DFT results

Ag6Al (space group I4/mmm), (101) surface, 8.7 Å film | DFT (LDA) | calculated E_g 0.0 eV
hexagonal Y2FeCo3 (space group P63/mmc), (10-10) surface, 4.4-Å-thick slab | optPBE-vdW | calculated E_g 0.0 eV
KCuCl2, slab model of the (11-20) surface, ~10 Å thick, indexed on the ordered crystal's axes, outermost K replaced by Na | hybrid DFT (HSE06) | calculated E_g 4.8 eV
monoclinic Sr3Si2As4 (space group C2/c) | DFT (LDA) | calculated E_g 0.9 eV
RbScS2 (space group R-3m) | TASK | calculated E_g 2.9 eV
rhombohedral Na2Li2CaBi2 (space group R-3m), (11-20) surface, 12.3-Å-thick slab | hybrid DFT (HSE06) | calculated E_g 0.9 eV
tetragonal Sc3CuAl2 (space group P4/mmm), (101) surface, 9.2-Å-thick slab | DFT (r2SCAN) | calculated E_g 0.0 eV
orthorhombic BaZnCl4 (space group Pbcn), (001) surface, 3.4-Å-thick slab | DFT (r2SCAN) | calculated E_g 5.3 eV
orthorhombic ordered Hg0.6Zn0.4Te (space group Imm2) | MS-B86bl | calculated E_g 0.0 eV
antifluorite potassium polonide, (111) surface, 14.3-Å-thick slab | TASK (remark: doubtful: the result may have an error that comes from the set-up or the analysis) | calculated E_g 3.4 eV
monoclinic LaPdGa2Ge (space group C2) | DFT (r2SCAN) | calculated E_g 0.0 eV
orthorhombic Ti2W2CrMoCo10 (space group Imm2) | DFT (r2SCAN) | calculated E_g 0.0 eV
rhombohedral Nb2W2O11 (space group R-3m), two-dimensional (2D) nanosheet, 2 layers thick | HSE06+D3 | calculated E_g 3.8 eV
orthorhombic ScPtIn2 (space group Cmcm), (001) surface, 7.6-Å-thick slab | DFT (r2SCAN) | calculated E_g 0.0 eV
AuSn2Bi (space group R3m) | DFT (PBEsol) | calculated E_g 0.0 eV
SnGe5 (space group P21/m), (001) surface, 10.1 Å film, hydrogen-capped | hybrid DFT (HSE06) | calculated E_g 0.6 eV
orthorhombic Pb3S2Se (space group Immm), (100) surface, 8.4-Å-thick slab | hybrid DFT (HSE06) | calculated E_g 1.8 eV
Cs2LaAgI6, slab model of the (10-10) surface, ca. 7 Å thick | DFT (r2SCAN) | calculated E_g 3.0 eV
Mg2Au3Cu (space group Cmmm), (010) surface, 13.4 Å film | DFT (PBEsol) | calculated E_g 0.0 eV
La2AsSb (space group P63/mmc), (11-20) surface, 4.4 Å film | hybrid DFT (HSE06) | calculated E_g 1.2 eV
tetragonal MnPt5As (space group P4/mmm) | DFT (PBEsol) | calculated E_g 0.0 eV
Rb2VF2Br4 (space group I4/mmm), (100) surface, 11.2 Å film | DFT (PBEsol) (remark: doubtful: the gap is so narrow that the bands may be crossed or inverted) | calculated E_g 0.1 eV
tetragonal CrCo4 (space group I4/m) | DFT (r2SCAN) (remark: doubtful) | calculated E_g 0.0 eV
tetragonal Sc3Ir2Zn (space group P4/mmm), (101) surface, 6.1-Å-thick slab | hybrid DFT (HSE06) | calculated E_g 0.0 eV
orthorhombic TiVO4 (space group Pmma), (001) surface, 9.4-Å-thick slab | DFT (PBEsol) | calculated E_g 0.0 eV
HfSiO4 (space group I41md) | HSE06@PBE | calculated E_g 5.3 eV; vs expt.: HfSiO4 (amorphous): band gap = 6.0 eV
tetragonal Ti5Fe4Ga (space group P4/mmm), (101) surface, 5.7-Å-thick slab | DFT (PBEsol) | calculated E_g 0.0 eV
LaOs2GaCuC (space group P4mm) | HSEsol+SOC | calculated E_g 0.0 eV
monoclinic thallium(III) selenide (space group C2/c) | WC | calculated E_g 0.5 eV
K2AgVSe4 (space group Fddd), (100) surface, 7.3 Å film | HISS | calculated E_g 0.7 eV
BaCaPb2Sn4O12 (space group P4/mmm) | SCAN | calculated E_g 2.0 eV
Sr4AsPClBr (space group P2/m) | WC | calculated E_g 1.3 eV